Computed values

gaseous YHEt2⁻, doublet, rearranged, anion of: diethylhydridoyttrium by ωB97X-D3(BJ) -> shortest Y–H distance 2.063 Å, shortest Y–C distance 2.385 Å